crystal; symmetry; functional; result
Rh₅RuB₄; C2/m; DFT (r2SCAN); "ωp 4.64 eV; rms band velocity at the Fermi level 4.00 ×10⁵ m/s; λ × ρ0 10.2 ×10⁻¹⁶ Ω m²; minimum plasma frequency 3.86 eV; maximum plasma energy ħω_p 5.70 eV; product of resistivity and electron mean free path along the most favourable axis 6.80 ×10⁻¹⁶ Ω m²"
Ni₄SrGe₆; I4̄2m; DFT (r2SCAN); "ωp 3.61 eV; rms band velocity at the Fermi level 4.17 ×10⁵ m/s; λ × ρ0 16.9 ×10⁻¹⁶ Ω m²; minimum plasma frequency 3.42 eV; maximum plasma energy ħω_p 3.70 eV; product of resistivity and electron mean free path along the most favourable axis 16.3 ×10⁻¹⁶ Ω m²"
Sn₅InSe₆; C2/m; r2SCAN+rVV10; "ωp 2.83 eV; rms band velocity at the Fermi level 5.58 ×10⁵ m/s; λ × ρ0 36.2 ×10⁻¹⁶ Ω m²; minimum plasma frequency 2.66 eV; maximum plasma energy ħω_p 3.11 eV; product of resistivity and electron mean free path along the most favourable axis 30.1 ×10⁻¹⁶ Ω m²"
AgRuY₂; P4/mmm; DFT (r2SCAN); "ωp 4.79 eV; rms band velocity at the Fermi level 6.10 ×10⁵ m/s; λ × ρ0 13.9 ×10⁻¹⁶ Ω m²; minimum plasma frequency 4.22 eV; maximum plasma energy ħω_p 5.77 eV; product of resistivity and electron mean free path along the most favourable axis 10.1 ×10⁻¹⁶ Ω m²"
CuPt₅Y₄; C2/m; DFT (r2SCAN); "ωp 3.26 eV; rms band velocity at the Fermi level 4.58 ×10⁵ m/s; λ × ρ0 22.6 ×10⁻¹⁶ Ω m²; minimum plasma frequency 2.63 eV; maximum plasma energy ħω_p 3.58 eV; product of resistivity and electron mean free path along the most favourable axis 18.8 ×10⁻¹⁶ Ω m²"
Cu₇Pd₅; C2/m; DFT (r2SCAN); "ωp 5.84 eV; rms band velocity at the Fermi level 7.37 ×10⁵ m/s; λ × ρ0 10.8 ×10⁻¹⁶ Ω m²; minimum plasma frequency 5.27 eV; maximum plasma energy ħω_p 6.49 eV; product of resistivity and electron mean free path along the most favourable axis 8.24 ×10⁻¹⁶ Ω m²"
ZnCu₂La₆; Immm; DFT (r2SCAN); "ωp 1.97 eV; rms band velocity at the Fermi level 2.00 ×10⁵ m/s; λ × ρ0 27.5 ×10⁻¹⁶ Ω m²; minimum plasma frequency 1.78 eV; maximum plasma energy ħω_p 2.12 eV; product of resistivity and electron mean free path along the most favourable axis 23.8 ×10⁻¹⁶ Ω m²"
Ir₂NiMg₈; C2/m; DFT (r2SCAN); "ωp 4.79 eV; rms band velocity at the Fermi level 5.78 ×10⁵ m/s; λ × ρ0 13.8 ×10⁻¹⁶ Ω m²; minimum plasma frequency 4.35 eV; maximum plasma energy ħω_p 5.01 eV; product of resistivity and electron mean free path along the most favourable axis 13.0 ×10⁻¹⁶ Ω m²"
Ca2Au4Al3; Cmce; DFT (r2SCAN); "ωp 4.22 eV; rms band velocity at the Fermi level 6.02 ×10⁵ m/s; λ × ρ0 17.8 ×10⁻¹⁶ Ω m²; minimum plasma frequency 3.78 eV; maximum plasma energy ħω_p 4.48 eV; product of resistivity and electron mean free path along the most favourable axis 16.4 ×10⁻¹⁶ Ω m²"
Sn₃GaPd₄Ca₂; P4̄m2; DFT (r2SCAN); "ωp 5.20 eV; rms band velocity at the Fermi level 6.72 ×10⁵ m/s; λ × ρ0 12.7 ×10⁻¹⁶ Ω m²; minimum plasma frequency 4.16 eV; maximum plasma energy ħω_p 5.65 eV; product of resistivity and electron mean free path along the most favourable axis 10.5 ×10⁻¹⁶ Ω m²"
NiRh2S4; Fd-3m; DFT (r2SCAN); "ωp 2.12 eV; rms band velocity at the Fermi level 2.41 ×10⁵ m/s; λ × ρ0 29.3 ×10⁻¹⁶ Ω m²"
GaRh₂B₂; I4/mmm; DFT (r2SCAN); "ωp 4.34 eV; rms band velocity at the Fermi level 4.94 ×10⁵ m/s; λ × ρ0 13.6 ×10⁻¹⁶ Ω m²; minimum plasma frequency 2.71 eV; maximum plasma energy ħω_p 4.96 eV; product of resistivity and electron mean free path along the most favourable axis 10.3 ×10⁻¹⁶ Ω m²"